Calculated properties

We ran HSE06-D3(BJ)//r2SCAN+rVV10 on the reaction O-H* + SiH3(NMe2) → O-SiH3* + HNMe2 (first ligand exchange) on hydroxylated α-cristobalite SiO2(101) (single silanols, 4.9 OH/nm²) (1.63 nm² supercell) and found that its slab LUMO energy relative to vacuum after the reaction step (any gaseous product removed) is -1.29 eV.